Simulation summary

PBE0-D3(BJ)//ωB97X-D3(BJ) predicts that the gas-phase reaction Hf(CH3O)3Cp + SiF(OH)(OSiH3)2 → Hf(OSiF(OSiH3)2)(CH3O)2Cp + CH3OH (second reactant: a molecular model of a silanol beside a fluoride; surface modeled: silica) (remark: not checked against measurements; the saddle lies below the separated products) has a singlet TS enthalpy relative to isolated reactants (T = 298 K) of -51.3 kJ/mol.
r2SCAN-D4//PBE0-D3(BJ) predicts that the gas-phase reaction Ta(nBu)Cl4 → TaHCl4 + C4H8 (C4H8: 1-butene) (remark: not checked against measurements; the saddle lies below the separated products) has a single-step enthalpy barrier at 298 K of 89.4 kJ/mol.
r2SCAN-D4//ωB97X-D3(BJ) gives the insertion channel of the gas-phase SiCl2 + SnCl4 reaction leading to Sn(SiCl3)Cl3 (remark: the same calculation in ωB97M-V missed its lab check on activation energies) a singlet TS enthalpy relative to isolated reactants (T = 298 K) of -23.7 kJ/mol.
PW6B95-D3(BJ)//ωB97X-D3(BJ) predicts that the gas-phase reaction CH3C(O)OH + Si(CH3)(OSiH3)3 → CH4 + Si(OSiH3)3(OC(O)(CH3)) (second reactant: a molecular model of a methyl; surface modeled: a low-k organosilicate) (remark: not checked against measurements) has a singlet TS enthalpy relative to isolated reactants (T = 298 K) of 140.7 kJ/mol.
CCSD(T)//PBE0-D3(BJ) gives the gas-phase reaction SbH2(NHtBu) → SbH + tBuNH2 (remark: not checked against measurements; the products need a change of spin) a single-step enthalpy barrier at 298 K of 170.3 kJ/mol.
ωB97M(2)//PBE0-D3(BJ) gives the gas-phase reaction Ru(MeCp)(dmpd) + NH3 → Ru(dmpd)(NH2) + MeCpH (dmpd: 2,4-dimethylpentadienyl) (remark: not checked against measurements; the saddle lies below the separated products; the barrier from the reactants' complex may be much higher) a single-step enthalpy barrier at 298 K from separated reactants of 202.5 kJ/mol.
r2SCAN-D4//PBE0-D3(BJ) gives the gas-phase reaction GaCl2(NHEt) → GaHCl2 + HN=CHMe (remark: not checked against measurements) a single-step enthalpy barrier at 298 K of 145.3 kJ/mol.
rev-vdW-DF2//PBE0-D3(BJ) predicts that the gas-phase reaction Al(N(CH3)2)2Br → AlH(N(CH3)2)Br + CH3NCH2 (remark: the same calculation in ωB97M-V missed its lab check on main-group barriers) has a single-step activation enthalpy at 298 K of 152.6 kJ/mol.